First-principles data

GGA-PBE run on Al11RhTa4 (C222, No. 21) (remark: doubtful: it includes the strain energy of another functional's geometry) finished: energy of formation = -0.32 eV/atom
optB88-vdW run on GeS2 (Pa-3, No. 205) finished: density of states within about 0.4 eV of the Fermi level = 0.560 states/eV per atom